Q: What does HSE give for B-site Be in h-boron nitride (at the measured lattice, charge 0, spin 1/2, about C2v symmetry, nucleus: Be with 3 N at 1.54 to 1.58 Å, part of the defect, 1.58 Å from the atom with the most spin)?
A: The site-projected net spin of p character (PAW sphere) is -0.011 electrons.

Task: estimate the HSE result for Al-site Au in corundum (aluminium oxide) (charge -1, spin 1/2, about C1 symmetry, nucleus: O with 3 Al at 1.77 to 1.88 Å and 1 Au at 2.15 Å, 2.15 Å from the atom with the most spin).
Answer: site-projected net spin of p character (PAW sphere) -0.006 electrons

Q: What does HSE give for Si on Hf's site next to Si on Hf's site in HfZrO4 (Pc) (polar orthorhombic phase, Hf and Zr in alternate (001) planes, charge +1, spin 1/2, about C1 symmetry, nucleus: O with 1 Si at 1.81 Å and 2 Zr at 2.33 to 2.66 Å, with the most spin) (remark: a lower, rearranged state exists)?
A: The site-projected net spin of p character (PAW sphere) is 0.604 electrons.

Task: estimate the HSE result for the Zr–Sc complex (Zr(Hf)–Sc(Hf)) in monoclinic hafnium dioxide (charge +1, spin 1, about C1 symmetry, nucleus: O with 1 Sc at 2.16 Å and 2 Hf at 2.16 to 2.23 Å, with the most spin).
Answer: site-projected net spin of p character (PAW sphere) 0.656 electrons

Q: What does HSE give for the S–Ga complex (S(O)–Ga(Si)) in alpha-quartz silicon(IV) oxide (charge 0, spin 1/2, about C1 symmetry, nucleus: O with 1 Si at 1.59 Å and 1 Ga at 1.79 Å, 2.89 Å from the atom with the most spin)?
A: The site-projected net spin of p character (PAW sphere) is 0.039 electrons.

Q: What does HSE give for the Ti–Ca complex (Ti(Ga)–Ca(Ga)) in monoclinic gallia (charge +1, spin 1/2, on the Ga site with 6 O at a mean 2.00 Å and the Ga site with 6 O at a mean 2.00 Å, about C1 symmetry, nucleus: O with 2 Ga at 1.91 to 2.07 Å and 1 Ca at 2.30 Å, with the most spin)?
A: The site-projected net spin of p character (PAW sphere) is 0.676 electrons.

Task: estimate the HSE result for Si-site Mn in Si2N2O (disilicon dinitride oxide) (Cmc21, no. 36) (charge -2, spin 5/2, about C1 symmetry, nucleus: N with 2 Si at 1.64 Å and 1 Mn at 2.02 Å, 2.02 Å from the atom with the most spin).
Answer: site-projected net spin of p character (PAW sphere) 0.016 electrons

Q: What does HSE give for the N–Ge complex (N(O)–Ge(Y)) in bixbyite yttrium(III) oxide (charge -1, spin 1/2, on the Y site with 6 O at a mean 2.28 Å, about C1 symmetry, nucleus: O with 1 Ge at 1.95 Å and 3 Y at 2.31 to 2.48 Å, 1.95 Å from the atom with the most spin) (remark: this charge is never the stable one)?
A: The site-projected net spin of p character (PAW sphere) is 0.074 electrons.

Task: estimate the HSE result for the Zn–Ca complex (Zn(Al)–Ca(Al)) in AlN (aluminium nitride) (charge +1, spin 3/2, about Cs symmetry, nucleus: N with 2 Al at 1.86 Å, 1 Zn at 2.07 Å and 1 Ca at 2.19 Å, 3.74 Å from the atom with the most spin) (remark: a state with opposed spins is lower; the ground state is unsure).
Answer: site-projected net spin of p character (PAW sphere) 0.456 electrons

Q: What does HSE give for the Ti–N complex (Ti(Zr)–N(O)) in monoclinic zirconium oxide (P21/c, no. 14) (charge +2, spin 1/2, on the O site with 3 Zr at a mean 2.09 Å, about C1 symmetry, nucleus: O with 1 Ti at 1.94 Å and 2 Zr at 2.14 to 2.23 Å, 2.47 Å from the atom with the most spin)?
A: The site-projected net spin of p character (PAW sphere) is 0.045 electrons.

Q: What does HSE give for the O–Mn complex (O(N)–Mn(Ga)) in GaN (gallium mononitride) (charge 0, spin 5/2, about Cs symmetry, nucleus: O with 3 Ga at 1.97 to 1.98 Å and 1 Mn at 2.16 Å, part of the defect, 2.16 Å from the atom with the most spin)?
A: The site-projected net spin of p character (PAW sphere) is 0.027 electrons.